compound	system	theory	net dipole moment [D]
gaseous SiO2	name: silicon dioxide	ωB97M-V without VV10//ωB97X-D3(BJ)	0.00